Calculated properties

Calculations on SiO2 [C2] with PBE yield a ρ_calc of 2.53 g cm⁻³, a decomposition energy (negative if stable) of 33 meV/atom and a cohesive energy per atom of 6.35 eV/atom. In experiments on SiO2 (phase not stated), the density is 2.65 g/cm³ (crystalline) and the cohesive energy is 6.43 eV per atom (heats of formation).
Calculations on Pb2Pt5O12 [R-3] with r2SCAN+rVV10 yield a ρ_calc of 9.18 g cm⁻³ and a cohesive energy per atom of 4.48 eV/atom.
Calculations on Ni3SnP6 [C2/c] with r2SCAN yield a ρ_calc of 4.84 g cm⁻³, a decomposition energy (negative if stable) of 125 meV/atom and a cohesive energy per atom of 4.02 eV/atom.
With r2SCAN+rVV10, we obtain for Li3Fe5S8 [P-42m] a ρ_calc of 3.00 g cm⁻³ and a cohesive energy per atom of 4.14 eV/atom.
With PBE, we obtain for Ba2CdP2 [Cmc2_1] a ρ_calc of 4.82 g cm⁻³, a decomposition energy (negative if stable) of -56 meV/atom and a cohesive energy per atom of 3.21 eV/atom.
With r2SCAN, we obtain for ZrGa [I4_1/amd] a ρ_calc of 6.96 g cm⁻³, a decomposition energy (negative if stable) of -56 meV/atom, a cohesive energy per atom of 4.99 eV/atom and a Fermi-level density of states of 0.47 per eV per atom.
With r2SCAN+rVV10, we obtain for CsInSn2Te6 [P1] a ρ_calc of 5.29 g cm⁻³, a decomposition energy (negative if stable) of 6 meV/atom and a cohesive energy per atom of 3.02 eV/atom.
Calculations on Na2BiSb [P4/mmm] with r2SCAN+rVV10 yield a ρ_calc of 5.90 g cm⁻³, a decomposition energy (negative if stable) of 12 meV/atom, a cohesive energy per atom of 2.30 eV/atom and a Fermi-level density of states of 0.38 per eV per atom.
Calculations on CoO(OH) [R3m] with r2SCAN yield a ρ_calc of 4.97 g cm⁻³, a decomposition energy (negative if stable) of -26 meV/atom and a cohesive energy per atom of 4.43 eV/atom. In the lab, CoO(OH) (R-3m) shows a density of 4.6 g/cm³.
Calculations on Fe3Cr5S12 [P-3] with r2SCAN yield a ρ_calc of 3.85 g cm⁻³, a decomposition energy (negative if stable) of 41 meV/atom and a cohesive energy per atom of 4.17 eV/atom.
With r2SCAN, we obtain for pyrochlore Lu2Ge2O7 [Fd-3m] a ρ_calc of 8.53 g cm⁻³, a decomposition energy (negative if stable) of -41 meV/atom and a cohesive energy per atom of 6.14 eV/atom.
With r2SCAN, we obtain for HgMn4Te4 [I4/mmm] a ρ_calc of 5.51 g cm⁻³ and a cohesive energy per atom of 3.01 eV/atom.
Calculations on anatase-type TaON with r2SCAN+rVV10 yield a ρ_calc of 8.99 g cm⁻³, a decomposition energy (negative if stable) of 106 meV/atom and a cohesive energy per atom of 7.47 eV/atom.
Calculations on LuPtHg [P6_3/mmc] with r2SCAN yield a ρ_calc of 15.35 g cm⁻³, a decomposition energy (negative if stable) of 165 meV/atom, a cohesive energy per atom of 4.25 eV/atom and a Fermi-level density of states of 0.66 per eV per atom.
With PBE, we obtain for Ba2LuUO6 [P2_1/c] a ρ_calc of 7.93 g cm⁻³, a decomposition energy (negative if stable) of -75 meV/atom and a cohesive energy per atom of 6.55 eV/atom.
Calculations on Th4Ni3Rh [P2_1/m] with PBEsol yield a ρ_calc of 11.92 g cm⁻³ and a Fermi-level density of states of 0.92 per eV per atom.